At the HSE06 on r²SCAN geometries level, an In atom (bonded to 6 O; 3.00 Å from the defect) at interstitial H (charge +1; as a hydroxyl; nearest metals Ga at 2.4 Å, In at 2.6 Å, In at 2.7 Å, In at 2.9 Å and In at 3.0 Å) in a-InGaZnO (In:Ga:Zn = 1:2:1) (remark: such values missed their lab check, which had only other elements; a learned potential made the glass) shows a ¹¹⁵In NMR quadrupolar coupling parameter C_Q of -293 MHz. At the r²SCAN level, a Ga atom (bonded to 5 O; to 6 O without the defect; 2.27 Å from the defect) at an O vacancy (charge +2; the missing O was bonded to 2 In and 2 Ga; nearest metals Ga at 2.0 Å, Ga at 2.3 Å, In at 2.5 Å, In at 2.5 Å and Ga at 3.0 Å) in InGaZnO4 (amorphous, quench rate = 3 K/ps) (remark: not checked against measurements; a learned potential made the glass; without the cell's charged background, about 0.2 eV higher per unit of positive charge; with the core hole its sign may differ) shows an initial-state Ga 1s core-level binding energy shift relative to the Ga average in the defect-free film of 0.52 eV and an initial-state ΔBE(Ga 1s) vs. the same atom without the defect of 0.30 eV.